{"formula": "amorphous Si3N4 with 4.3 NH2 and 4.3 NH per nm²", "case": "reaction N-H* + Hf(NEtMe)4 → N-Hf(NEtMe)3* + HNEtMe (Hf(NEtMe)4 = tetrakis(ethylmethylamido)hafnium) at a full inhibitor layer of acetylacetone (enol) (bound by Hacac + NH2* → C5H7O2* + NH3; 3.4 per nm²), less one molecule per cell,, 1.16 nm² cell", "xc": "ωB97M-V//r2SCAN+rVV10", "remark": "not checked against measurements; crowded by its periodic images; from a constrained structure, not a true saddle; its edge-sharing tetrahedra may be unusually reactive; one patch of a glass that a learned potential made; the slab has a lower form", "transition-state energy relative to the adsorbed state [eV]": 2.43}